Calculations on an As dangling bond (backed by one Al, one Ga and one In) with added Br near the interface of Al$_2$O$_3$ on As-terminated In$_{0.5}$Ga$_{0.5}$As(001) (In$_{0.5}$Ga$_{0.5}$As side of interface 2 with Al$_2$O$_3$ (lower In$_{0.5}$Ga$_{0.5}$As(001) face, As-terminated), distance 0.8 Å) with r²SCAN (remark: one site in one model; the defect moves or rebonds away from this site; the site was built around H, so may be tight; a lower structure may be missing; the passivant doesn't stay bonded at the defect; includes a wider rearrangement of the stack; not checked against measurements) yield an energy released on binding a free Br atom when E$_F$ lies at the top of the In$_{0.5}$Ga$_{0.5}$As valence band of 1.89 eV and a binding energy relative to an isolated Br atom with the Fermi level at midgap of In$_{0.5}$Ga$_{0.5}$As (positive = bound) of 2.18 eV.